First-principles data

Crystal & Case & Method & Remark & Ground-state QTAIM charge of Ru [e] & Bader charge of Ru with the core hole (hole charge included) [e] & Spread of the Ru 3d5/2 initial-state shifts across like atoms (highest minus lowest) [eV] \\
\hline
bare Ru(0001) surface & surface Ru atom (bonded to 9 Ru, and to Ti of the adsorbate; level with the adsorbate-free surface's top heavy atom; one of 2 alike) beside the adsorbed product of the step TiCl2* → TiCl* + Cl* (earlier: TiCl4 dissociates at its bond to Cl, then the fragment gives Cl to the face), coverage 0.99 per nm² & r2SCAN on r2SCAN+rVV10 geometries & the product may have lower forms & -0.29 & -0.54 & 0.11 \\